Simulation summary

With r2SCAN with HSE06 band edges, we obtain for diamond(001) covered by Nb₃Te (remark: this method failed its lab check) an n-type barrier height of 3.79 eV and a p-type barrier height of 1.50 eV.
Calculations on GaN(0001) covered by ZrVSi with r2SCAN with HSE06 band edges (remark: this method failed its lab check) yield an n-type barrier height of 0.35 eV and a p-type barrier height of 2.81 eV.
With r2SCAN with HSE06 band edges, we obtain for NbPd3 on 3C-SiC(110) (remark: this method failed its lab check) an n-type barrier height of 0.69 eV and a p-type barrier height of 1.54 eV.
With r2SCAN+rVV10 with HSE06 band edges, we obtain for a film of Ir₃Si₄(100) on trigonal La₂O₃(01-11) (remark: this method failed a lab check: a barrier's change between two metals on one substrate) an n-type barrier height of 1.52 eV and a p-type barrier height of 3.75 eV.